Within PBEsol, tetragonal K₂TiMoO₆ (space group P4/mmm, No. 123) (at 10 gigapascals) is found to have a density of states within about 0.2 eV of the Fermi energy of 0.089 states/eV per atom.
CrFeBr4 (space group Cm) was studied in rev-vdW-DF2, where its density of states within about 0.2 eV of the Fermi energy equals 0.733 states/eV per atom, its spin polarization P close to the Fermi level equals -41.05 % and its largest on-site spin moment equals 3.615 μB.